With DFT-LDA, we obtain for Co2CuAu3In6 [P2/m, no. 10] a D(E) averaged from about 0.4 eV below to about 0.4 eV above EF of 0.558 states/eV per atom and a maximum spin magnetic moment on a single atom of 0.000 Bohr magnetons.

Calculations on As substituting for C in Pb2CSe2 [I-4m2] (1 in 5) with revPBE+D3(BJ) yield a D(E) averaged from about 0.4 eV below to about 0.4 eV above EF of 0.230 states/eV per atom.